DFT results

RPBE on rescaled r2SCAN geometries gives an added oxygen atom in amorphous Ta50Si20N30 (mean over cells, without zero-point energy) (remark: not checked against measurements; a most stable site has a host atom moved to another place, and a lower one may have been missed; the glass itself settled at a site, which makes this unsure; a site's energy may be too low, if the glass itself settled; for H in metallic glasses such barriers are mostly above the measured ones; a learned potential made the glass) a diffusion barrier of 2.30 eV. PBEsol on rescaled r2SCAN geometries predicts that an extra O atom in amorphous Ta50C25N25 (in one cell, at the highest saddle of the easiest endless path, with nearby atoms Ta 1.92, Ta 2.01, Ta 2.09 Å away, without zero-point energy) (remark: not checked against measurements; a saddle's energy may be too low, if the glass itself settled; a most stable site has a host atom moved to another place, and a lower one may have been missed; for H in metallic glasses such barriers are mostly above the measured ones; a learned potential made the glass) has a diffusion barrier of 2.77 eV. r²SCAN predicts that an extra C atom in amorphous Ta4N (in one cell, at the highest saddle of the easiest endless path, with nearby atoms Ta 2.03, Ta 2.04, Ta 2.25, Ta 2.26, Ta 2.28 Å away, without zero-point energy) (remark: not checked against measurements; the glass itself settled at a site, which makes this unsure; for H in metallic glasses such barriers are mostly above the measured ones; a learned potential made the glass) has a diffusion barrier of 2.40 eV. RPBE on rescaled r2SCAN geometries gives an added oxygen atom in amorphous TiB2 (mean over cells, without zero-point energy) (remark: not checked against measurements; the glass itself settled at a site, which makes this unsure; the glass itself settled at a saddle, which makes this unsure; a most stable site has a host atom moved to another place, and a lower one may have been missed; an unconverged hop may be higher; a lower path may have been missed; for H in metallic glasses such barriers are mostly above the measured ones; a learned potential made the glass) a diffusion barrier of 3.35 eV. r²SCAN gives an added nitrogen atom in amorphous Ta50N32O18 (mean over cells, without zero-point energy) (remark: not checked against measurements; a site's energy may be too low, if the glass itself settled; a most stable site has a host atom moved to another place, and a lower one may have been missed; a cell of the glass isn't fully settled; the settled glass's own saddles weren't calculated, which makes the barrier unsure; an unconverged hop may be higher; exchange with the host's own atoms wasn't searched, and may be easier; for H in metallic glasses such barriers are mostly above the measured ones; a learned potential made the glass) a diffusion barrier of 2.69 eV. RPBE on rescaled r2SCAN geometries predicts that an added carbon atom in amorphous Ta50N32O18 (in one cell, at the highest saddle of the easiest endless path, with nearby atoms Ta 2.02, Ta 2.03, Ta 2.16, Ta 2.20 Å away, without zero-point energy) (remark: not checked against measurements; a cell of the glass isn't fully settled; the settled glass's own saddles weren't calculated, which makes the barrier unsure; a most stable site has a host atom moved to another place, and a lower one may have been missed; for H in metallic glasses such barriers are mostly above the measured ones; a learned potential made the glass) has a diffusion barrier of 3.09 eV. r²SCAN predicts that an added fluorine atom in amorphous Ir45Ta55 (in one cell, at the highest saddle of the easiest endless path, with nearby atoms Ta 2.03, Ta 2.12, Ta 2.15, Ta 2.40 Å away, without zero-point energy) (remark: not checked against measurements; a site's energy may be too low, if the glass itself settled; a most stable site has a host atom moved to another place, and a lower one may have been missed; for H in metallic glasses such barriers are mostly above the measured ones; a learned potential made the glass) has a diffusion barrier of 2.27 eV. PBEsol on rescaled r2SCAN geometries gives an extra O atom in amorphous Zr41Si11N48 (in one cell, at the highest saddle of the easiest endless path, with nearby atoms Zr 2.04, Zr 2.06, Si 2.36 Å away, without zero-point energy) (remark: not checked against measurements; a most stable site has a host atom moved to another place, and a lower one may have been missed; for H in metallic glasses such barriers are mostly above the measured ones; a learned potential made the glass) a diffusion barrier of 2.22 eV. RPBE on rescaled r2SCAN geometries predicts that an added carbon atom in amorphous Ta50Si20N30 (in one cell, at the highest saddle of the easiest endless path, with nearby atoms Si 1.89, Si 1.90, Ta 2.12, Ta 2.17, Ta 2.34 Å away, without zero-point energy) (remark: not checked against measurements; a most stable site has a host atom moved to another place, and a lower one may have been missed; for H in metallic glasses such barriers are mostly above the measured ones; a learned potential made the glass) has a diffusion barrier of 2.27 eV. r²SCAN predicts that an added boron atom in amorphous Ti35Al15N50 (in one cell, at the highest saddle of the easiest endless path, with nearby atoms N 1.37, Ti 2.00, Ti 2.06, Ti 2.18, Ti 2.40 Å away, without zero-point energy) (remark: not checked against measurements; a most stable site has a host atom moved to another place, and a lower one may have been missed; for H in metallic glasses such barriers are mostly above the measured ones; a learned potential made the glass) has a diffusion barrier of 2.86 eV. r²SCAN predicts that an extra C atom in amorphous Ti35Si22N43 (mean over cells, without zero-point energy) (remark: not checked against measurements; a most stable site has a host atom moved to another place, and a lower one may have been missed; a site's energy may be too low, if the glass itself settled; a cell of the glass isn't fully settled; the settled glass's own saddles weren't calculated, which makes the barrier unsure; for H in metallic glasses such barriers are mostly above the measured ones; a learned potential made the glass) has a diffusion barrier of 2.71 eV. RPBE on rescaled r2SCAN geometries gives an extra Cl atom in amorphous TiSi (in one cell, at the highest saddle of the easiest endless path, with nearby atoms Ti 2.27, Ti 2.32, Ti 2.34, Ti 2.51, Si 2.60 Å away, without zero-point energy) (remark: not checked against measurements; a site's energy may be too low, if the glass itself settled; a most stable site has a host atom moved to another place, and a lower one may have been missed; for H in metallic glasses such barriers are mostly above the measured ones; a learned potential made the glass) a diffusion barrier of 2.55 eV. RPBE on rescaled r2SCAN geometries gives an added sulfur atom in amorphous W2N (in one cell, at the highest saddle of the easiest endless path, with nearby atoms W 2.29, W 2.35, W 2.38, W 2.40, W 2.40, N 2.48, N 2.59 Å away, without zero-point energy) (remark: not checked against measurements; a site's energy may be too low, if the glass itself settled; the glass itself settled at a saddle, which makes this unsure; a cell of the glass isn't fully settled; the settled glass's own saddles weren't calculated, which makes the barrier unsure; a most stable site has a host atom moved to another place, and a lower one may have been missed; for H in metallic glasses such barriers are mostly above the measured ones; a learned potential made the glass) a diffusion barrier of 3.92 eV. PBEsol on rescaled r2SCAN geometries predicts that an extra F atom in amorphous Ta50N32O18 (in one cell, at the highest saddle of the easiest endless path, with nearby atoms O 2.14, Ta 2.20, O 2.33, O 2.34, Ta 2.35, Ta 2.41 Å away, without zero-point energy) (remark: not checked against measurements; a site's energy may be too low, if the glass itself settled; a cell of the glass isn't fully settled; the settled glass's own saddles weren't calculated, which makes the barrier unsure; a most stable site has a host atom moved to another place, and a lower one may have been missed; for H in metallic glasses such barriers are mostly above the measured ones; a learned potential made the glass) has a diffusion barrier of 3.78 eV. r²SCAN predicts that an added nitrogen atom in amorphous TaC (in one cell, at the highest saddle of the easiest endless path, with nearby atoms Ta 1.91, Ta 1.98, Ta 2.00 Å away, without zero-point energy) (remark: not checked against measurements; the glass itself settled at a site, which makes this unsure; a cell of the glass isn't fully settled; the settled glass's own saddles weren't calculated, which makes the barrier unsure; a most stable site has a host atom moved to another place, and a lower one may have been missed; the chain of hops may not join up in DFT; for H in metallic glasses such barriers are mostly above the measured ones; a learned potential made the glass) has a diffusion barrier of 4.21 eV.